First-principles data

Q: What does PBEsol on r²SCAN+rVV10 geometries give for the HfN/o-Hf0.5Zr0.5O2/HfN stack in short circuit ((001)-oriented Pca2_1 film, Hf-terminated (111) electrodes) (8 cation planes thick, ordered alloy, rock-salt HfN strained to fit the film, abrupt single-domain model, polarization counted from cubic fluorite, polarized from bottom to top, with one O moved from the film's outermost layer into the electrode at the bottom interface, one per 79 Å², neutral cell) (remark: the same calculation in r2SCAN+rVV10 missed its lab check; the electrode is strained by up to 5.3%; the film became distorted at an interface)?
A: The energy to move that O into the electrode is 6.62 eV.

Q: What does r²SCAN give for α-Ga2O3 (R-3c) with 1.56 at.% of the Ga sublattice occupied by Nb (6.5×10^20 cm^-3) (neutral dopants in a periodic supercell, undoped r2SCAN lattice parameters) (remark: the same calculation in HSE06 missed its lab check; dopant states pin the Fermi level, so the carrier count is an estimate)?
A: The change from spin-orbit coupling in the optical effective mass (undoped host with as many electrons in rigid bands) is 0.0 %.

Task: estimate the r²SCAN result for the •Ga≡N3 defect near the interface of SiO2 on polar-face GaN (0.7 Å into the GaN from interface 1, the Ga face, (0001), of GaN against SiO2, total charge 0, reaction: among the atoms of Ga-H + H′2, a step that breaks Ga-O, Ga-H and H-H and forms Ga-H and H-H) (remark: one path at one site in one model; not checked against measurements).
Answer: energy of the initial state relative to the neutral passivated site alone and H2 in the gas -0.03 eV

Q: What does r²SCAN give for the 36 In atoms in a-InZnO (In:Zn = 1:1) (quenched, defect-free, sample ID 6) (remark: such values missed their lab check, which had only other elements; a learned potential made the glass)?
A: The mean size of the quadrupole coupling C_Q of ¹¹⁵In (over all) is 206 MHz, the mean size of the quadrupole coupling C_Q of ¹¹⁵In (over the 15 bonded to 5 O) is 240 MHz and the mean size of the quadrupole coupling C_Q of ¹¹⁵In (over the 19 bonded to 6 O) is 166 MHz.